DFT results

crystal  space group  case  functional  remark  result
AlMe3 adsorbed on hydroxylated α-Al2O3(1-102), with 4.1 terminal OH and 4.1 bridging OH per nm²  -  not dissociated, surface concentration 0.82E14 cm-2  ωB97M-V//r²SCAN+rVV10  not checked against measurements; at best metastable, as a reacted form is lower in r2SCAN+rVV10  adsorption energy (against half a free Al2Me6 molecule) -1.39 eV
bixbyite-structure In₂O₃(111) surface hydroxylated with 3.4 bridge-bonded OH per nm²  -  reaction O-H* + O-GaMe2* → (O)2GaMe* + CH4 (later ligand exchange; following O-H* + GaMe3 → O-GaMe2* + CH4; the grafted Ga is bonded to one O and one OH of the surface), slab model with a 1.78 nm² lateral cell  ωB97M-V//r²SCAN+rVV10  r2SCAN+rVV10 missed its lab check on barriers; a lower path may exist; may be largely strain  activation barrier 1.75 eV; reverse barrier (from the adsorbed products) 0.73 eV
TS2 (Si(OH)₃-OSi(OH)₃ + HCl, Si–O cleavage, SiO₂ cluster model, aq.)  -  3 further explicit waters, etchant at 1 mol/L, its parts already together, associative path; at this point: Si-O breaks  B3LYP-D4/C-PCM  -  Si-O distance (bond to the leaving group) 2.134 Å; magnitude of the imaginary frequency 83 cm-1
monoclinic (P21/c) Hf0.5Zr0.5O2 with Al on 12.5% of the cation sites and Ta on 12.5% of the cation sites  -  stress-free, one quasi-random Hf12Zr12Al4Ta4O64 cell  DFT (PBEsol)  not checked against measurements  energy relative to the polar Pca21 phase -63.1 meV per formula unit
clean Si(001)-2×1 treated in a periodic cell of four dimers  -  neutral Sn atom on Si's site, slab model with a 1.18 nm² lateral cell  RPBE//r²SCAN+rVV10  r2SCAN+rVV10 missed its lab check  segregation energy from the ninth atomic layer to the sixth atomic layer (negative if favourable) -0.02 eV
amorphous In-Ga-Zn oxide (In:Ga:Zn = 2:3:1)  -  O atom (bonded to 2 In and 2 Ga; 2.71 Å from the defect) at an O vacancy (charge +2; the missing O was bonded to 1 In and 2 Ga; nearest metals In at 2.2 Å, Ga at 2.2 Å, Ga at 2.3 Å, In at 3.4 Å and Zn at 3.4 Å)  r2SCAN meta-GGA  not checked against measurements; a learned potential made the glass; without the cell's charged background, about 0.2 eV higher per unit of positive charge; with the core hole its sign may differ  initial-state O 1s binding-energy shift (relative to its element's mean in the defect-free film) 0.20 eV; initial-state O 1s binding-energy shift (relative to the same atom without the defect) 0.18 eV
α-quartz silicon(IV) oxide  No. 154  Os_Si defect, charge +1, spin 1/2, about C2 symmetry, nucleus: Si with 4 O at 1.60 to 1.62 Å, 5.56 Å from the atom with the most spin, mean of 2 alike  PBEsol on HSE06 geometries  -  net spin on the atom (in its Voronoi cell) 0.000 electrons
gas-phase reaction AlH2(CH3O) → AlH3 + HCHO  -  -  transition-state theory on r²SCAN-D4//PBE0-D3(BJ) with Lindemann falloff  the same calculation in ωB97M-V missed its lab check on main-group rates; the saddle lies below the separated products  log10 of the rate constant in s⁻¹ (300 °C, in 100 Pa of N2) -5.2
OH/H₂O-terminated GaN(0001) (3:1 ratio, all surface Ga atoms capped)  -  band of the wag of OH2 bonded to Ga (mixed with the bend of OH bonded to Ga; the lower in wavenumber of 2 such; one mode per cell), computational cell 1.0 nm² in area  r²SCAN+rVV10  not checked against measurements; the slab has an unscreened polarization field  infrared intensity (per cell, field normal to the surface) 37 km/mol
amorphous Si₃N₄ film surface with NH₂ and NH site densities of 4.3 and 4.3 nm⁻², respectively  -  full inhibitor layer of butanethiol (bound by BuSH + NH2* → C4H9S* + NH3), 1.16 nm² slab cell, inhibitor loading 2.6 molecules/nm²  ωB97M-V//r²SCAN+rVV10  r2SCAN+rVV10 missed its lab check on layers' densities and losses; one patch of a glass that a learned potential made; the slab has a lower form; this layer may not form  mean reaction energy per molecule -0.43 eV; reaction energy of putting back the most weakly held molecule -0.51 eV
bare Ru(0001)  -  C atom (bonded to H, 2 C and Ru; one of 4 alike) of intact adsorbed tricarbonyl(1,3-cyclohexadiene)ruthenium, coverage 0.99 per nm²  RPBE ΔSCF on r²SCAN+rVV10 geometries  its lab check passed, but had no case like this; at best metastable, as a reacted form is lower; a charge-transfer final state, so the main line may lie higher  core-level C 1s binding energy (from the Fermi level, calibrated to one measured line) 283.99 eV
F-43m InAs with [Te_As] = 1.1×10²¹ cm⁻³ (6.25% of As sites)  -  periodically repeated neutral impurity, at the pure host's r2SCAN+rVV10 lattice constants, SOC not included  r2SCAN meta-GGA  the same calculation in HSE06 missed its lab check; the sampled k-points may miss some valleys  rise of the absorption edge (undoped host with as many electrons in jellium) 1.555 eV; optical effective mass (undoped host with as many electrons in jellium) 0.256 m_e; unscreened plasma energy (undoped host with as many electrons in jellium) 2.45 eV
an O vacancy near the interface of amorphous SiO2 on amorphous InGaZnO4 (model 2)  -  2.1 Å into the amorphous InGaZnO4 from interface 2, total charge 0, reaction: the O vacancy + H2 → 2 H on its cations  r²SCAN + transition-state theory with a kT/h prefactor  one path at one site in one model; the H2 is bound to the site; not checked against measurements  log10 of the zero-point-corrected reverse rate per second (at 125 °C) -0.2; log10 of the zero-point-corrected reverse rate per second (at 400 °C) 5.4
gaseous Ir(NH2)  -  name: amidoiridium  binary-encounter-Bethe (BEB) theory on Hartree-Fock orbitals with an ωB97M-V threshold  not checked against measurements; its ionization threshold is unsure; Hartree-Fock's electronic state may differ from DFT's  total electron-impact ionization cross section at 10 eV 0.325 Å²; total electron-impact ionization cross section at 12 eV 1.11 Å²; total electron-impact ionization cross section at 15 eV 2.45 Å²; total electron-impact ionization cross section at 20 eV 4.46 Å²; total electron-impact ionization cross section at 30 eV 7.01 Å²; total electron-impact ionization cross section at 50 eV 8.89 Å²
am-InGaZnO₄  -  In atom (bonded to 5 O; 3.93 Å from the defect) at interstitial H (charge +1; as a hydroxyl; nearest metals Ga at 2.3 Å, Zn at 2.4 Å, Zn at 2.6 Å, In at 2.8 Å and In at 2.8 Å)  HSE06 on r²SCAN geometries  such values missed their lab check, which had only other elements; a learned potential made the glass; includes a lasting rearrangement of the glass  quadrupole coupling C_Q of ¹¹⁵In 344 MHz
a-In–Ga–Zn–O with cation ratio In:Ga:Zn = 4:1:1  -  In atom (neighbours O at 2.08, 2.13, 2.13, 2.15 and 2.35 Å; nearest metal In at 3.19 Å; 2.75 Å from the defect) at an O vacancy (charge +2; the missing O was bonded to 2 In and 2 Zn; nearest metals In at 2.0 Å, Zn at 2.4 Å, In at 2.7 Å, Zn at 2.8 Å and In at 3.4 Å)  r²SCAN ΔSCF  not checked against measurements; a learned potential made the glass; includes a lasting rearrangement of the glass; without the cell's charged background, about 0.2 eV higher per unit of positive charge  core-level In 3d binding-energy shift (relative to its element's mean in the defect-free film) 0.54 eV
aluminium (Al)  -  vacancy-assisted diffusion of substitutional Zr on Al sites, path: the lowest for long-range travel  RPBE  -  migration barrier 1.25 eV
Cl-covered Si(001)-2×1 with rebonded SB steps  -  reaction PH3(g) + Cl* → PH2* + HCl(g) (exchange with a surface group; the two bonds swap partners) at a surface Si atom that is rebonded to a step, 4.73 nm² cell  r²SCAN+rVV10  the saddle covers only a later part of the step  zero-point correction to the activation barrier (from the adsorbed state) -0.09 eV; zero-point correction to the transition-state energy (relative to the separated reactants) -0.03 eV
reaction Sc(Me-amd)(Cp)* → Sc(Me-amd)* + (Cp)* on Al/Sc-terminated Al3Sc(111)  -  Me-amd: N,N'-dimethylacetamidinate  harmonic transition-state theory on RPBE//rev-vdW-DF2  DFT didn't follow the whole path  log10 of the forward rate constant in s⁻¹ (200 °C) -0.2; log10 of the forward rate constant in s⁻¹ (300 °C) 2.2; log10 of the forward rate constant in s⁻¹ (400 °C) 3.8; log10 of the backward rate constant in s⁻¹ (300 °C, per site at unit coverages) 7.1
adsorbate-free Ge(100)-p(2×2), buckled dimers  -  etch step CH3Cl(g) → CH3 (on 1 Ge) + Cl (on 1 Ge) (CH3Cl breaking its C-Cl bond), periodic surface cell, 1.28 nm² in area  r²SCAN+rVV10  -  Cl-C distance at the transition state (a bond that the reaction breaks) 2.15 Å; lower bound on the transition state's imaginary frequency 406 cm-1
aqueous [Fe(NH3)(H2O)5]²⁺  -  octahedral, quintet  ωB97M-V/SMD//B3LYP-D4 with 12 explicit outer waters  -  total intrinsic atomic orbital charge on the outer waters 0.51 e
reaction Ta((CH3)3CN)(N(CH3)2)3(g) + 9/2 [AlH(CH3)2]2(g) → Al3Ta(s) + 6 Al(CH3)3(g) + (CH3)3CNH2(g) + 3 CH3NCH2(g) + 5 H2(g)  -  -  optB88-vdW//rev-vdW-DF2  this method missed its lab check, putting depositions too far uphill  electronic reaction energy 6.60 eV; reaction free energy with each gas at 1 bar (200 °C) -0.55 eV; reaction free energy with each gas at 1 bar (300 °C) -1.90 eV; reaction free energy with each gas at 1 bar (400 °C) -3.24 eV
amorphous In-Ga-O with In:Ga = 1:1  -  Ga atom (with a share of the trapped electrons; neighbours O at 1.87, 1.88 and 2.03 Å; nearest metal In at 2.68 Å; 3.89 Å from the defect) at interstitial H (charge -1; as a hydroxyl; nearest metals Ga at 2.4 Å, Ga at 2.5 Å, Ga at 2.5 Å, Ga at 2.8 Å and In at 2.9 Å)  r2SCAN meta-GGA  not checked against measurements; a learned potential made the glass; it may ionize in a larger cell; metals trap two of the electrons, and in HSE06 such forms are almost never as stable as charge +1; includes a lasting rearrangement of the glass; without the cell's charged background, about 0.2 eV higher per unit of positive charge; with the core hole its sign may differ  initial-state Ga 1s binding-energy shift (relative to its element's mean in the defect-free film) -0.45 eV; initial-state Ga 1s binding-energy shift (relative to the same atom without the defect) -0.18 eV
bare Cu2O(111)  -  ordered monolayer of the thiol C12H26S (R-SH → RS* + H*, R = dodecyl, H* on a surface anion)  optB88-vdW on rev-vdW-DF2 geometries  not checked against measurements; a non-stoichiometric surface may be more stable; a small difference, which magnifies errors; at one density or more, the molecules pull a cation off the surface, and may etch it; at one density or more, includes a rearrangement of the surface  reaction energy per added molecule (on going from 3.23 to 4.84 per nm², negative if favourable) -3.0 eV